Calculations on Eu2O3 (P-3m1) (on the lattice of Lu2O3) with DFT (r2SCAN) yield a largest local spin magnetic moment μ_spin of 5.877 Bohr magnetons.
With PET-OMat-S (machine-learned potential), we obtain for MgLu2S3 (P-3m1) a compression modulus of 89 GPa.
Calculations on SrHOCl (P63mc) with mBEEF (remark: doubtful) yield a direction-averaged hole mass mh (harmonic mean) of 7.122 mₑ.
With DFT-PBEsol, we obtain for In3BSb4 (Amm2) a volume per atom of 30.0 Å3/atom.